DFT results

Zr2HfGa5 (space group I4mm) by HSE06 -> calculated band gap 0.00 eV
CaPdCuGe2 (space group I-4m2) by r2SCAN -> calculated band gap 0.00 eV